Q: What does r2SCAN ΔSCF give for a Bi atom occupying a Hf lattice site in hafnon (HfSiO$_4$) (charge -1, atom: O with 1 Si at 1.60 Å, 1 Hf at 2.15 Å and 1 Bi at 2.28 Å, 2.3 Å from the defect) (remark: such values missed their lab check)?
A: The O 1s core-level shift relative to the perfect crystal is -0.75 eV, the initial-state O 1s binding-energy shift with respect to the pristine crystal is -0.68 eV and the core-hole screening component of the oxygen 1s XPS chemical shift vs. the defect-free crystal is -0.07 eV.

Task: estimate the HSE06 ΔSCF on r2SCAN+rVV10 geometries result for an O atom (in C3H10NOSn; bonded to H and Sn, and to Ga of the surface) of the adsorbed product of the step O-SnMe(NMe2)2* + H2O → O-SnMe(NMe2)(OH)* + HNMe2 (earlier: SnMe(NMe2)3 binds at O-H and loses NMe2 as HNMe2) on non-crystalline InGaZnO$_4$ carrying 6.9 OH per nm² of surface (at a coverage of 0.86/nm²) (remark: not checked against measurements; one small patch, and a learned potential made the glass; the surface is metastable, as it has a lower form; the product may have lower forms).
Answer: O 1s core-level shift with respect to O bound to 2 H atoms in gaseous H$_2$O -3.47 eV

Q: What does r2SCAN ΔSCF give for an O atom (of a hydroxyl; neighbours Ga at 1.86 Å (which has 5 O), In at 2.24 Å (6 O); H at 0.996 Å; 1.0 Å from the defect) at interstitial H (charge +1; as a hydroxyl; nearest metals Ga at 2.4 Å, In at 2.6 Å, In at 2.8 Å, In at 2.9 Å and Zn at 3.2 Å) in amorphous indium gallium zinc oxide with an atomic ratio of In:Ga:Zn = 10:1:1 (remark: a learned potential made the glass; includes a lasting rearrangement of the glass; without the cell's charged background, about 0.2 eV higher per unit of positive charge)?
A: The O 1s XPS binding energy shift vs. the mean over O atoms in the defect-free film is 1.48 eV.

Task: estimate the r2SCAN ΔSCF result for an O atom (neighbours Ga at 1.82 Å (which has 4 O), Ga at 1.88 Å (4 O), In at 2.11 Å (5 O)) in amorphous In-Ga-Zn oxide (In:Ga:Zn = 1:3:2) (defect-free, quenched sample 6) (remark: not checked against measurements; a learned potential made the glass).
Answer: O 1s XPS binding energy shift vs. the mean over O atoms in the defect-free film 0.16 eV